Relaxed structures from a DFT study of P substituting for Si at the coincidence interface of Pnma NiSi(010) with Ta-terminated WC-type TaN(0001)

They can include metastable forms and reference structures, such as a clean host or a free molecule. Learned potentials proposed many of the starting structures, and made any amorphous part.

A periodic cell (N57Ni72PSi71Ta76), relaxed in r2SCAN with the first 58 atoms held:
277
Lattice="5.1101 5.5699 0 -15.3303 11.1397 0 -0.7997 1.3897 23.2833" pbc="T T T"
Ni -5.706 10.782 0.133
Si 3.203 4.311 0.188
Ni 1.537 6.147 0.25
Si -11.714 9.911 0.244
Ni -13.407 11.469 0.21
Si -9.02 13.521 0.212
Ni -1.057 0.913 0.331
Si 0.641 2.353 0.281
Si -1.726 4.547 0.31
Si -9.802 7.371 0.289
Si -7.123 8.72 0.261
Ni -8.191 11.133 0.304
Ni -10.764 12.067 0.304
Ni -5.947 6.6 0.428
Ni -0.877 6.773 0.406
Si -4.217 8.342 0.368
Si -1.801 9.191 0.352
Ni -3.2 11.145 0.428
Ni -3.438 6.082 0.469
Si 0.846 8.458 0.471
N -1.903 2.437 19.924
N 2.139 5.364 19.903
N 0.242 7.666 19.917
N -12.416 11.509 19.925
N -9.488 11.824 19.906
N -6.497 12.125 19.926
N -14.309 13.854 19.919
N -11.359 14.149 19.904
N -8.415 14.457 19.9
N -10.294 16.795 19.917
N -3.801 4.75 19.964
N -0.84 5.051 19.951
N -5.695 7.109 19.98
N -2.747 7.384 19.996
N -10.554 9.184 19.959
N -7.588 9.476 19.951
N -4.634 9.766 19.971
N -1.7 10.045 20.001
N -3.565 12.411 19.983
Ta 1.862 7.042 21.324
Ta -7.904 11.197 21.326
Ta -9.766 13.466 21.331
Ta -0.34 1.745 21.382
Ta 0.819 4.392 21.363
Ta -4.139 6.348 21.449
Ta -1.116 6.737 21.421
Ta -5.986 8.781 21.414
Ta -0.087 9.301 21.376
Ta -4.951 11.445 21.409
Ta -12.706 13.131 21.354
Ta -6.839 13.784 21.362
Ta -11.604 15.769 21.408
Ta -8.736 16.132 21.385
Ta -2.147 4.115 21.474
Ta -7.13 6.185 21.466
Ta -8.928 8.512 21.467
Ta -3.072 9.076 21.471
Ta -10.824 10.837 21.452
Si -7.146 12.466 1.822
Si -12.507 12.712 1.831
Ni -10.803 14.224 1.75
Si -9.954 16.376 1.755
Ni -0.779 3.15 1.946
Ni 1.778 3.719 1.898
Si 0.141 5.345 1.934
Si -9.845 10.756 1.925
Ni -8.219 14.827 1.865
Si 2.617 7.218 1.952
Ni -10.768 8.623 1.975
Ni -3.254 3.901 2.144
Si -4.983 5.388 2.107
Si -7.457 6.962 2.128
Ni -5.755 8.613 2.13
Si -2.36 7.162 2.157
Ni -0.659 8.706 2.226
Ni -8.224 9.208 2.202
Si -4.849 10.799 2.19
Ni -3.193 9.31 2.259
Ni -0.763 0.946 3.454
Si 0.925 2.445 3.549
Si 3.486 4.323 3.453
Ni -13.497 11.405 3.517
Ni -10.906 12.103 3.497
Si -9.219 13.606 3.508
Ni 1.794 5.874 3.621
Si -11.788 9.906 3.577
Ni -8.351 11.418 3.644
Si -1.601 4.416 3.702
Si -9.293 7.994 3.742
Ni -3.321 5.892 3.807
Ni -0.741 6.577 3.753
Si 0.949 8.087 3.781
Si -6.695 9.858 3.813
Ni -5.85 12.07 3.773
Ni -5.874 6.547 3.886
Si -4.215 8.069 3.866
Si -1.603 9.942 3.871
Ni -3.314 11.397 3.869
Ni 1.93 3.74 5.212
Si 2.825 7.146 5.239
Si -10.021 10.84 5.242
Si -12.531 12.691 5.163
Ni -10.866 14.219 5.154
Ni -8.323 14.89 5.221
Si -10.012 16.409 5.152
Ni -0.616 3.086 5.252
Si 0.264 5.273 5.333
Ni -10.903 8.645 5.341
Si -7.48 12.71 5.322
Ni -3.176 3.777 5.411
Ni -8.355 9.299 5.388
Si -4.889 5.27 5.51
Si -7.478 7.121 5.526
Si -2.329 7.155 5.453
Ni -0.637 8.662 5.489
Ni -3.226 9.309 5.535
Si -4.94 10.806 5.496
Ni -5.792 8.635 5.573
Ni -13.511 11.444 6.833
Ni -0.698 0.979 6.859
Si 0.961 2.514 6.921
Ni 1.906 5.869 6.916
Ni -10.992 12.121 6.905
Si -9.328 13.669 6.892
Si -11.794 15.445 6.878
Si -1.494 4.385 6.98
Ni -0.644 6.559 7.035
Si -11.837 9.916 6.974
Ni -8.494 11.445 6.954
Ni -3.238 5.843 7.104
Si -9.386 8.015 7.056
Si 1.03 8.074 7.097
Ni -5.96 12.107 7.104
Ni -5.857 6.518 7.202
Si -4.161 8.039 7.239
Si -6.853 9.903 7.174
Si -1.613 9.883 7.222
Ni -3.334 11.377 7.158
Si -10.044 16.48 8.5
Ni -0.501 3.236 8.636
Ni 1.994 3.723 8.559
Si 2.94 7.125 8.556
Si -10.052 10.901 8.614
Si -12.573 12.649 8.572
Si -7.674 12.758 8.638
Ni -10.851 14.238 8.6
Ni -8.359 14.977 8.557
Ni -3.032 3.764 8.691
Si 0.473 5.395 8.714
Si -2.209 7.037 8.727
Ni -8.478 9.205 8.696
Si -4.82 5.236 8.816
Si -7.537 7.108 8.834
Ni -5.85 8.635 8.808
Ni -0.515 8.602 8.804
Ni -11.049 8.659 8.796
Si -4.968 10.884 8.757
Ni -3.22 9.296 8.902
Ni -13.715 11.525 10.229
Ni 2.281 5.592 10.397
Ni -3.205 5.653 10.419
Ni -5.875 6.548 10.433
Ni -11.119 12.156 10.365
Si 0.863 2.677 10.452
Si -1.12 4.697 10.517
Si -9.776 7.67 10.502
Si -12.082 9.977 10.522
Ni -6.499 11.972 10.514
Si -12.068 14.511 10.497
Si -9.486 14.688 10.501
Ni -1.788 2.445 10.62
P 4.411 6.05 10.636
Ni 0.118 6.673 10.572
Si -4.236 7.959 10.592
Si -7.324 9.701 10.616
Si -1.463 10.001 10.622
Ni -3.215 11.511 10.579
Si 1.127 8.779 10.661
Ni -9.741 9.943 10.7
Si -8.823 12.164 10.65
Ni -2.032 7.856 10.777
Ni -5.059 9.98 10.761
Ta 0.722 4.395 12.64
Ta -12.728 13.165 12.637
Ta 1.794 6.987 12.698
Ta -13.746 10.494 12.708
Ta -9.743 13.473 12.738
Ta -6.7 13.797 12.664
Ta -11.644 15.828 12.711
Ta -0.345 1.748 12.759
Ta -2.305 4.071 12.754
Ta -7.023 6.112 12.788
Ta -4.097 6.423 12.771
Ta -1.19 6.628 12.773
Ta -8.815 8.505 12.773
Ta -5.961 8.748 12.771
Ta -3.068 9.155 12.755
Ta -0.126 9.325 12.781
Ta -10.791 10.901 12.773
Ta -7.829 11.159 12.785
Ta -4.899 11.479 12.772
N -1.942 2.402 14.185
N 1.022 2.722 14.16
N -3.853 4.757 14.231
N -0.879 5.027 14.198
N 2.095 5.348 14.151
N -8.632 6.829 14.238
N -5.684 7.105 14.245
N -2.765 7.412 14.213
N 0.191 7.66 14.194
N -10.502 9.183 14.183
N -7.533 9.471 14.238
N -4.638 9.772 14.222
N -1.692 10.047 14.246
N -12.415 11.506 14.171
N -9.432 11.813 14.22
N -6.472 12.126 14.206
N -11.36 14.15 14.152
N -8.351 14.445 14.174
N -10.267 16.785 14.17
Ta -0.327 1.735 15.608
Ta -2.22 4.069 15.631
Ta 0.746 4.369 15.586
Ta -1.146 6.707 15.637
Ta 1.817 7.005 15.603
Ta -8.917 8.493 15.646
Ta -0.069 9.347 15.649
Ta -10.806 10.835 15.625
Ta -7.839 11.136 15.639
Ta -12.698 13.173 15.585
Ta -9.731 13.475 15.609
Ta -6.764 13.775 15.606
Ta -11.624 15.807 15.594
Ta -8.658 16.108 15.601
Ta -7.049 6.139 15.671
Ta -4.097 6.422 15.658
Ta -5.967 8.781 15.659
Ta -3.023 9.065 15.657
Ta -4.887 11.425 15.651
N 2.097 5.347 17.037
N -12.423 11.516 17.046
N -14.305 13.859 17.038
N -11.351 14.152 17.035
N -8.385 14.454 17.044
N -10.272 16.786 17.042
N -1.936 2.42 17.056
N -3.824 4.758 17.092
N -0.863 5.051 17.069
N -5.7 7.112 17.11
N -2.75 7.401 17.102
N 0.209 7.691 17.073
N -10.538 9.178 17.069
N -7.577 9.468 17.088
N -4.621 9.757 17.101
N -1.672 10.041 17.109
N -9.463 11.813 17.06
N -6.498 12.115 17.071
N -3.543 12.402 17.102
Ta -0.325 1.743 18.492
Ta -2.205 4.081 18.53
Ta 0.755 4.376 18.493
Ta -1.135 6.713 18.528
Ta 1.832 7.013 18.486
Ta -8.932 8.495 18.541
Ta -5.975 8.778 18.544
Ta -0.058 9.351 18.531
Ta -10.82 10.833 18.516
Ta -7.858 11.132 18.503
Ta -4.898 11.424 18.535
Ta -12.702 13.176 18.482
Ta -9.746 13.476 18.48
Ta -6.782 13.776 18.504
Ta -11.624 15.814 18.488
Ta -8.666 16.11 18.493
Ta -7.053 6.137 18.562
Ta -4.093 6.421 18.554
Ta -3.018 9.063 18.561

A periodic cell (N57Ni72PSi71Ta76), relaxed in r2SCAN with the first 58 atoms held:
277
Lattice="5.1101 5.5699 0 -15.3303 11.1397 0 -0.7997 1.3897 23.2833" pbc="T T T"
Ni -5.706 10.782 0.133
Si 3.203 4.311 0.188
Ni 1.537 6.147 0.25
Si -11.714 9.911 0.244
Ni -13.407 11.469 0.21
Si -9.02 13.521 0.212
Ni -1.057 0.913 0.331
Si 0.641 2.353 0.281
Si -1.726 4.547 0.31
Si -9.802 7.371 0.289
Si -7.123 8.72 0.261
Ni -8.191 11.133 0.304
Ni -10.764 12.067 0.304
Ni -5.947 6.6 0.428
Ni -0.877 6.773 0.406
Si -4.217 8.342 0.368
Si -1.801 9.191 0.352
Ni -3.2 11.145 0.428
Ni -3.438 6.082 0.469
Si 0.846 8.458 0.471
N -1.903 2.437 19.924
N 2.139 5.364 19.903
N 0.242 7.666 19.917
N -12.416 11.509 19.925
N -9.488 11.824 19.906
N -6.497 12.125 19.926
N -14.309 13.854 19.919
N -11.359 14.149 19.904
N -8.415 14.457 19.9
N -10.294 16.795 19.917
N -3.801 4.75 19.964
N -0.84 5.051 19.951
N -5.695 7.109 19.98
N -2.747 7.384 19.996
N -10.554 9.184 19.959
N -7.588 9.476 19.951
N -4.634 9.766 19.971
N -1.7 10.045 20.001
N -3.565 12.411 19.983
Ta 1.862 7.042 21.324
Ta -7.904 11.197 21.326
Ta -9.766 13.466 21.331
Ta -0.34 1.745 21.382
Ta 0.819 4.392 21.363
Ta -4.139 6.348 21.449
Ta -1.116 6.737 21.421
Ta -5.986 8.781 21.414
Ta -0.087 9.301 21.376
Ta -4.951 11.445 21.409
Ta -12.706 13.131 21.354
Ta -6.839 13.784 21.362
Ta -11.604 15.769 21.408
Ta -8.736 16.132 21.385
Ta -2.147 4.115 21.474
Ta -7.13 6.185 21.466
Ta -8.928 8.512 21.467
Ta -3.072 9.076 21.471
Ta -10.824 10.837 21.452
Ni -10.8 14.224 1.746
Si -7.133 12.46 1.815
Si -12.503 12.713 1.827
Si -9.954 16.375 1.754
Ni -0.777 3.148 1.949
Ni 1.778 3.717 1.894
Si 0.142 5.345 1.933
Si -9.841 10.752 1.921
Ni -8.216 14.825 1.861
Si 2.619 7.215 1.953
Ni -10.763 8.62 1.973
Ni -3.251 3.899 2.148
Si -4.977 5.387 2.108
Si -7.449 6.957 2.131
Ni -5.747 8.604 2.131
Si -2.357 7.154 2.16
Ni -0.655 8.702 2.223
Ni -8.218 9.203 2.202
Si -4.841 10.789 2.188
Ni -3.185 9.303 2.263
Ni -0.76 0.944 3.458
Si 0.93 2.444 3.548
Si 3.485 4.318 3.45
Ni -13.489 11.402 3.506
Ni -10.9 12.1 3.492
Si -9.211 13.599 3.501
Ni 1.795 5.87 3.621
Si -11.782 9.902 3.572
Ni -8.342 11.412 3.635
Si -1.591 4.415 3.704
Si -9.282 7.982 3.737
Ni -3.31 5.888 3.822
Ni -0.736 6.573 3.757
Si 0.948 8.082 3.78
Si -6.684 9.851 3.811
Ni -5.841 12.062 3.77
Ni -5.862 6.535 3.891
Si -4.204 8.059 3.871
Si -1.589 9.926 3.882
Ni -3.302 11.385 3.87
Ni -10.858 14.21 5.147
Si -9.996 16.39 5.13
Ni -0.611 3.085 5.249
Ni 1.935 3.739 5.216
Si 2.818 7.141 5.242
Si -10.011 10.83 5.229
Si -12.527 12.688 5.155
Ni -8.311 14.88 5.215
Si 0.274 5.28 5.348
Ni -10.893 8.636 5.331
Si -7.47 12.7 5.314
Ni -3.173 3.77 5.407
Ni -8.345 9.291 5.379
Si -4.881 5.264 5.521
Si -7.47 7.115 5.524
Si -2.298 7.139 5.478
Ni -0.62 8.647 5.516
Ni -3.211 9.298 5.539
Si -4.927 10.795 5.492
Ni -5.78 8.626 5.57
Ni -0.684 0.97 6.805
Ni -13.497 11.437 6.828
Si 0.969 2.499 6.917
Ni -8.486 11.431 6.944
Ni -10.982 12.113 6.889
Si -9.317 13.652 6.883
Si -11.789 15.433 6.871
Si -1.507 4.364 6.965
Ni 1.922 5.88 6.961
Si -9.377 8.011 7.049
Si -11.818 9.908 6.963
Ni -3.223 5.836 7.115
Ni -0.595 6.535 7.112
Si 1.067 8.087 7.127
Ni -5.948 12.097 7.093
Ni -5.852 6.518 7.204
Si -4.157 8.037 7.24
Si -6.844 9.894 7.167
Si -1.605 9.887 7.229
Ni -3.329 11.374 7.157
Si -10.021 16.446 8.438
Ni -8.335 14.947 8.53
Ni 1.987 3.728 8.564
Si 3.055 7.121 8.585
Si -10.044 10.9 8.611
Si -12.553 12.655 8.554
Si -7.658 12.741 8.626
Ni -10.849 14.215 8.594
Ni -0.471 3.3 8.66
Ni -3 3.775 8.718
P 0.537 5.377 8.747
Si -2.227 7.067 8.729
Ni -8.471 9.203 8.691
Si -4.811 5.239 8.822
Si -7.532 7.106 8.835
Ni -11.03 8.645 8.783
Ni -5.848 8.636 8.809
Ni -0.509 8.618 8.812
Si -4.968 10.885 8.757
Ni -3.22 9.299 8.903
Ni -13.658 11.478 10.161
Ni 2.288 5.615 10.402
Ni -3.217 5.673 10.424
Ni -5.873 6.555 10.438
Ni -11.112 12.15 10.357
Si 0.849 2.563 10.481
Si -1.156 4.717 10.524
Ni 0.107 6.633 10.53
Si -9.77 7.67 10.502
Si -12.059 9.943 10.517
Ni -6.495 11.973 10.511
Si -12.081 14.563 10.5
Si -9.492 14.733 10.487
Ni -1.744 2.478 10.639
Si 4.496 6.006 10.593
Si -4.23 7.962 10.597
Si -7.321 9.704 10.614
Si -1.456 10.007 10.622
Ni -3.213 11.507 10.575
Si -8.82 12.178 10.643
Si 1.134 8.747 10.664
Ni -9.725 9.945 10.699
Ni -2.021 7.864 10.78
Ni -5.058 9.98 10.762
Ta 0.718 4.398 12.645
Ta -12.735 13.171 12.631
Ta 1.789 6.986 12.691
Ta -13.796 10.526 12.689
Ta -9.751 13.479 12.726
Ta -6.711 13.804 12.661
Ta -11.654 15.831 12.731
Ta -0.359 1.761 12.794
Ta -2.316 4.08 12.766
Ta -7.028 6.117 12.788
Ta -4.102 6.427 12.777
Ta -1.187 6.628 12.766
Ta -8.821 8.511 12.774
Ta -5.964 8.752 12.771
Ta -3.068 9.159 12.756
Ta -0.125 9.337 12.784
Ta -10.805 10.908 12.767
Ta -7.835 11.164 12.782
Ta -4.903 11.483 12.77
N -1.953 2.407 14.192
N 1.017 2.727 14.17
N -3.858 4.763 14.24
N -0.885 5.032 14.201
N 2.084 5.352 14.156
N -8.637 6.833 14.237
N -5.689 7.109 14.247
N -2.768 7.416 14.214
N 0.186 7.666 14.191
N -10.509 9.188 14.18
N -7.538 9.475 14.237
N -4.642 9.776 14.222
N -1.695 10.052 14.247
N -12.427 11.51 14.162
N -9.439 11.819 14.212
N -6.478 12.129 14.203
N -11.368 14.15 14.155
N -8.362 14.457 14.159
N -10.275 16.788 14.187
Ta -0.332 1.738 15.619
Ta -2.225 4.073 15.635
Ta 0.741 4.372 15.59
Ta -1.15 6.712 15.637
Ta 1.811 7.008 15.605
Ta -8.923 8.497 15.645
Ta -10.811 10.839 15.62
Ta -7.844 11.14 15.636
Ta -4.892 11.429 15.649
Ta -12.703 13.175 15.585
Ta -9.736 13.478 15.604
Ta -6.77 13.779 15.601
Ta -11.63 15.809 15.601
Ta -8.664 16.111 15.598
Ta -7.053 6.143 15.671
Ta -4.102 6.427 15.661
Ta -5.971 8.785 15.659
Ta -3.027 9.069 15.657
Ta -0.074 9.351 15.651
N 2.093 5.35 17.04
N -12.427 11.517 17.044
N -14.308 13.862 17.043
N -11.354 14.153 17.036
N -8.388 14.456 17.041
N -10.274 16.787 17.047
N -1.94 2.423 17.06
N -3.827 4.761 17.095
N -0.866 5.055 17.071
N -5.703 7.115 17.11
N -2.753 7.405 17.102
N 0.206 7.694 17.074
N -10.542 9.181 17.066
N -7.58 9.471 17.087
N -4.624 9.76 17.101
N -1.676 10.044 17.11
N -9.467 11.815 17.057
N -6.502 12.118 17.069
N -3.547 12.405 17.102
Ta -0.327 1.744 18.495
Ta -2.207 4.082 18.532
Ta 0.753 4.377 18.495
Ta -1.137 6.715 18.529
Ta 1.83 7.015 18.488
Ta -8.934 8.497 18.541
Ta -5.977 8.78 18.544
Ta -0.061 9.353 18.532
Ta -10.822 10.835 18.515
Ta -7.859 11.133 18.502
Ta -4.9 11.426 18.535
Ta -12.703 13.177 18.482
Ta -9.747 13.476 18.478
Ta -6.783 13.777 18.503
Ta -11.626 15.814 18.49
Ta -8.667 16.111 18.493
Ta -7.055 6.139 18.562
Ta -4.095 6.423 18.555
Ta -3.019 9.064 18.561

A slab (N57Ni72PSi71Ta76), relaxed in r2SCAN with the first 58 atoms held:
277
Lattice="5.1101 5.5699 0 -15.3303 11.1397 0 0 0 34.4" pbc="T T F"
N -0.074 0.085 13.691
N -1.903 2.437 13.698
N 1.021 2.714 13.693
N -3.801 4.75 13.738
N -0.84 5.051 13.725
N 2.139 5.364 13.677
N 0.242 7.666 13.691
N -10.554 9.184 13.733
N -7.588 9.476 13.725
N -4.634 9.766 13.745
N -12.416 11.509 13.699
N -9.488 11.824 13.68
N -6.497 12.125 13.7
N -11.359 14.149 13.678
N -8.415 14.457 13.674
N -8.675 6.841 13.757
N -5.695 7.109 13.754
N -2.747 7.384 13.77
N -1.7 10.045 13.775
Ta 0.819 4.392 15.137
Ta 1.862 7.042 15.098
Ta -7.904 11.197 15.1
Ta -12.706 13.131 15.128
Ta -9.766 13.466 15.105
Ta -6.839 13.784 15.136
Ta -0.34 1.745 15.156
Ta -2.147 4.115 15.248
Ta 3.726 4.629 15.182
Ta -7.13 6.185 15.24
Ta -4.139 6.348 15.224
Ta -1.116 6.737 15.195
Ta -8.928 8.512 15.241
Ta -5.986 8.781 15.188
Ta -3.072 9.076 15.245
Ta -0.087 9.301 15.15
Ta -13.846 10.562 15.159
Ta -10.824 10.837 15.226
Ta -4.951 11.445 15.183
Si 2.403 5.701 17.246
Ni -6.505 12.171 17.19
Ni 1.123 1.718 17.268
Si -0.159 3.743 17.339
Ni 0.737 7.537 17.307
Si -10.601 8.76 17.346
Si -7.922 10.109 17.319
Si -12.514 11.301 17.301
Si -9.82 14.911 17.269
Ni -1.857 2.303 17.388
Si -2.525 5.937 17.367
Si -5.017 9.732 17.426
Si -2.6 10.581 17.409
Ni -8.991 12.522 17.361
Ni -11.563 13.456 17.361
Si -5.064 4.278 17.529
Ni -9.11 6.964 17.486
Ni -4.237 7.472 17.526
Ni -6.747 7.99 17.485
Ni -1.676 8.162 17.463
P -1.498 10.101 4.734
Ta -0.3 1.74 6.508
Ta -5.112 3.76 6.513
Ta -2.186 4.086 6.526
Ta 0.759 4.385 6.507
Ta 3.727 4.671 6.501
Ta -7.059 6.175 6.517
Ta -4.103 6.426 6.535
Ta -1.135 6.72 6.532
Ta 1.858 7.01 6.518
Ta -8.921 8.495 6.538
Ta -3.029 9.044 6.51
Ta -13.754 10.534 6.505
Ta -10.796 10.831 6.51
Ta -7.839 11.122 6.522
Ta -4.895 11.425 6.542
Ta -12.68 13.172 6.502
Ta -9.72 13.467 6.505
Ta -6.761 13.761 6.515
Ta -5.968 8.788 6.553
N -0.043 0.082 7.972
N -1.926 2.427 7.985
N 1.03 2.723 7.973
N -3.811 4.769 8.012
N -0.859 5.071 7.989
N 2.107 5.359 7.978
N -8.671 6.832 8.015
N -5.699 7.118 8.02
N -2.753 7.399 8
N 0.22 7.688 8.005
N -10.533 9.172 7.99
N -7.58 9.463 8.005
N -4.63 9.754 8.015
N -1.669 10.045 7.975
N -12.415 11.514 7.974
N -9.457 11.807 7.98
N -6.494 12.099 7.992
N -11.341 14.153 7.97
N -8.379 14.446 7.975
Ta -0.326 1.746 9.383
Ta -5.172 3.792 9.408
Ta -2.213 4.09 9.404
Ta 0.748 4.384 9.386
Ta 3.708 4.676 9.378
Ta -7.057 6.138 9.417
Ta -4.099 6.431 9.42
Ta -1.14 6.726 9.407
Ta 1.824 7.021 9.391
Ta -8.936 8.488 9.415
Ta -5.978 8.775 9.426
Ta -3.021 9.07 9.412
Ta -13.774 10.54 9.381
Ta -10.817 10.833 9.39
Ta -7.858 11.126 9.398
Ta -4.9 11.416 9.415
Ta -12.699 13.178 9.378
Ta -9.74 13.471 9.379
Ta -6.781 13.765 9.393
N -0.054 0.083 10.827
N -1.931 2.432 10.838
N 1.023 2.723 10.827
N 2.101 5.358 10.827
N 0.211 7.703 10.85
N -10.544 9.175 10.847
N -12.425 11.514 10.83
N -9.471 11.807 10.833
N -6.507 12.106 10.845
N -11.351 14.156 10.822
N -8.392 14.451 10.826
N -3.822 4.77 10.865
N -0.863 5.066 10.851
N -8.659 6.827 10.871
N -5.707 7.111 10.877
N -2.75 7.409 10.873
N -7.587 9.462 10.859
N -4.625 9.754 10.872
N -1.675 10.046 10.872
Ta -0.326 1.747 12.27
Ta -5.169 3.787 12.299
Ta -2.205 4.087 12.304
Ta 0.755 4.381 12.274
Ta 3.706 4.676 12.268
Ta -7.055 6.137 12.327
Ta -4.094 6.425 12.324
Ta -1.136 6.72 12.302
Ta 1.833 7.02 12.265
Ta -8.935 8.492 12.312
Ta -5.977 8.776 12.313
Ta -3.019 9.065 12.327
Ta -13.777 10.54 12.271
Ta -10.822 10.831 12.29
Ta -7.861 11.127 12.273
Ta -4.9 11.421 12.305
Ta -12.702 13.177 12.263
Ta -9.748 13.474 12.255
Ta -6.784 13.772 12.28
Si -0.545 1.049 18.801
Ni 3.73 4.47 18.802
Si 2.022 2.972 18.876
Ni -14.125 10.651 18.911
Si -7.933 13.862 18.864
Si -3.299 3.028 19.012
Ni -1.587 4.53 19.005
Ni 0.966 5.108 18.952
Si -0.67 6.732 18.993
Ni -11.553 10.012 19.03
Si -10.637 12.146 18.975
Ni -4.057 5.278 19.214
Si -5.77 6.773 19.163
Si -8.235 8.35 19.191
Si -3.159 8.532 19.223
Ni -6.535 10.002 19.187
Si -5.618 12.189 19.242
Ni -1.457 10.082 19.287
Ni -9.004 10.609 19.258
Ni -3.974 10.69 19.325
Ni 1.033 1.648 20.541
Ni -1.575 2.318 20.514
Si 2.678 5.695 20.506
Ni -11.701 13.501 20.535
Si -10.005 14.997 20.549
Si 0.108 3.819 20.594
Si -12.577 11.308 20.614
Ni 0.981 7.24 20.672
Ni -9.131 12.819 20.68
Si -4.973 3.881 20.847
Si -2.408 5.777 20.775
Ni -1.55 7.939 20.827
Si -10.062 9.382 20.782
Si -7.461 11.275 20.845
Ni -6.627 13.473 20.817
Si -7.49 5.745 20.945
Ni -9.192 7.218 20.935
Ni -4.11 7.266 20.894
Ni -6.647 7.922 20.945
Si -4.984 9.442 20.925
Si -0.589 1.06 22.187
Si 1.994 2.912 22.203
Ni 3.666 4.443 22.187
Si -3.111 2.919 22.311
Ni -1.433 4.432 22.323
Ni 1.108 5.1 22.251
Ni -14.216 10.721 22.254
Si -10.802 12.255 22.281
Si -8.254 14.126 22.35
Si -0.562 6.623 22.401
Ni -11.673 10.055 22.365
Ni -9.125 10.724 22.397
Ni -3.982 5.129 22.482
Si -5.708 12.21 22.535
Si -5.666 6.643 22.592
Si -8.234 8.539 22.558
Si -3.125 8.514 22.557
Ni -6.554 10.039 22.59
Ni -1.433 10.024 22.577
Ni -4.004 10.693 22.602
Ni 1.018 1.668 23.898
Ni -1.501 2.304 23.887
Si 0.181 3.822 23.938
Si 2.702 5.627 23.909
Ni -11.794 13.519 23.924
Si -10.117 15.056 23.928
Ni 1.079 7.188 23.985
Si -12.597 11.332 24
Ni -9.237 12.875 23.981
Si -2.348 5.717 24.078
Ni -1.46 7.884 24.123
Si -10.127 9.463 24.072
Ni -6.695 13.543 24.119
Si -4.868 3.823 24.151
Ni -4.04 7.233 24.242
Ni -9.223 7.252 24.157
Si -7.587 11.344 24.166
Si -7.505 5.712 24.299
Ni -6.641 7.897 24.254
Si -4.986 9.427 24.282
Si -0.667 0.993 25.492
Ni -14.221 10.758 25.544
Si -2.933 2.846 25.602
Ni -1.316 4.449 25.616
Ni 3.598 4.392 25.601
Ni 1.151 5.013 25.598
Si -10.738 12.415 25.644
Ni -9.197 10.713 25.683
Si -8.344 14.21 25.661
Si 1.902 2.756 25.77
Ni -3.866 5.044 25.844
Si -0.412 6.606 25.774
Si -8.329 8.583 25.81
Si -3.038 8.632 25.793
Ni -1.24 9.959 25.826
Ni -6.659 10.091 25.826
Ni -11.714 10.172 25.806
Ni -4.074 10.778 25.832
Si -5.759 12.303 25.818
Si -5.655 6.507 25.907
Ni 1.405 7.061 27.227
Ni -4.032 7.274 27.234
Ni -6.706 7.902 27.207
Ni 0.659 1.35 27.295
Ni -9.252 7.332 27.349
Ni -1.426 7.872 27.284
Si -12.613 11.646 27.327
Ni -6.961 13.569 27.315
Ni -11.606 13.756 27.31
Si 0.049 3.634 27.415
Si -2.27 5.835 27.391
Si -4.75 3.585 27.453
Si -10.172 9.337 27.459
Si -10.356 15.829 27.504
Si 2.284 4.825 27.619
Si -5.036 9.304 27.576
Si -8.019 11.45 27.597
Ni -2.433 3.636 27.696
Ni -2.916 9.787 27.735
Ni -10.345 11.579 27.735
Si -1.534 1.521 27.858
Ni -5.855 11.3 27.853
Si -9.288 13.632 27.877
